Simulation summary

- LiNaO6V2 in C2, non-spin-polarized: r2SCAN meta-GGA calculated density 2.93 g/cm3, atomization energy per atom 5.42 eV per atom